Task: estimate the DD-r2SCANH result for a neutral In antisite on the Al site (site 2 of 5) in orthorhombic Al5In2AsSb6 in Imm2 (28-atom cell).
Answer: calculated largest gap near EF 1.309 eV and calculated gap between the highest occupied and lowest unoccupied levels 1.309 eV